MnP-type IrSi [Pnma], wavelength: 633, thickness: 10 | DFT (r2SCAN) | yellowness b* -6 | chroma C* 6 | share of sunlight that a flat surface absorbs 58 % | transmittance of daylight through a film 10 nm thick 39 % | width of the hyperbolic range of photon energy 0.58 eV | contrast of the reflectance between polarisations at 633 nm 15 points